DFT results

We ran r²SCAN+D3(BJ)-ATM on a (001)-oriented surface of Cs$_{2}$VF$_{4}$ (I4/mmm, tetragonal) (d$_{slab}$ = 14.6 Å) (remark: not the ground state) and found that its maximum atom-resolved spin moment is 2.409 μB.